Computed values

formula & space group & system & functional & mean distance from N to 3 Ga neighbours (for the defect's N, 64-site cell, one k-point) [Å] & net spin moment [μB] \\
\hline
zinc-blende gallium(III) arsenide & F-43m & ($\mathrm{N_{As}}$ + $\mathrm{Cu_{Ga}}$) complex, C3v-symmetric defect, net charge -2 & r2SCAN meta-GGA & 1.998 & 0 \\